Computed values

Calculations on Hf2WMo3N6 in P3m1 (+0.8% uniaxial strain along [0001]) with vdW-DF2 yield a density of states within about 0.4 eV of the Fermi energy of 0.412 states/eV per atom.
Calculations on Mn4InAlB4 in Cmmm (spins alternating (100) planes) with AM05 yield a density of states within about 0.4 eV of the Fermi energy of 0.712 states/eV per atom and a highest spin moment of any atom of 0.001 Bohr magnetons.
With r²SCAN, we obtain for Ti4Co7Ge6 in Im-3m (at 4.5 GPa) a density of states within about 0.4 eV of the Fermi energy of 0.519 states/eV per atom.
With rSCAN, we obtain for Mo3WN2 in P-4m2 (P-4m2 order with 50% unlike pairs) a density of states within about 0.4 eV of the Fermi energy of 0.601 states/eV per atom.
With r²SCAN+rVV10, we obtain for TiNb3Ta2C6 in Pm a density of states within about 0.4 eV of the Fermi energy of 0.325 states/eV per atom.
Calculations on V2HgS4 in Fd-3m with LDA yield a density of states within about 0.4 eV of the Fermi energy of 0.840 states/eV per atom, a spin polarisation of the electronic states near the Fermi level of 84.32 % and a highest spin moment of any atom of 1.688 Bohr magnetons.
Calculations on RuTaS4 in P21/c (at 10 GPa) with LDA yield a density of states within about 0.4 eV of the Fermi energy of 0.471 states/eV per atom.
Calculations on BaMgPt6O8 in Pm-3 with LDA (remark: doubtful) yield a density of states within about 0.4 eV of the Fermi energy of 0.247 states/eV per atom.
Calculations on VInC2 in P3m1 (P3m1 order with 20% unlike pairs) with GGA-PBE (remark: doubtful: a label or description may not fit the structure that was computed) yield a density of states within about 0.4 eV of the Fermi energy of 0.388 states/eV per atom.
Calculations on NiCoMo2P2 in P-62m (+1% biaxial strain in the (0001) plane) with GGA-PBEsol yield a density of states within about 0.4 eV of the Fermi energy of 0.687 states/eV per atom.
Calculations on α-AlTi3C2 with GGA-PBE yield a density of states within about 0.4 eV of the Fermi energy of 0.322 states/eV per atom.
With GFN1-xTB (tight binding), we obtain for Pt2SSe3 in Pm (remark: doubtful: it relaxed to a cell whose proportions differ from the given one's by over 8%) a density of states within about 0.4 eV of the Fermi energy of 0.143 states/eV per atom and an E − E(P21/m ordering) of 3.232 meV/atom.